First-principles data

HSE predicts that an oxygen vacancy next to fluorine incorporated on the oxygen sublattice in cubic Y2O3 (No. 206) (charge 0, spin 1/2, about C1 symmetry, nucleus: Y with 6 O at 2.24 to 2.36 Å, 3.76 Å from the atom with the most spin) (remark: hardly checked against measurements for such a metal; the orbital term is left out, and may be large; the isotropic part lacks core polarization) has a smallest-magnitude principal component of A(⁸⁹Y) of -8.93 MHz, an intermediate-magnitude principal value of the ⁸⁹Y hyperfine tensor of -9.96 MHz and a ⁸⁹Y principal hyperfine coupling constant (largest in magnitude) of -15.5 MHz.